clean (2×2)-reconstructed InAs(111)B surface, neutral Si atom on In's site, surface supercell of 1.92 nm² | HSE06-D3(BJ)//r²SCAN+rVV10 (remark: r2SCAN+rVV10 missed its lab check) | E$_{seg}$(6→2), negative = favourable -0.39 eV | ΔE(6→4), negative when favorable 0.14 eV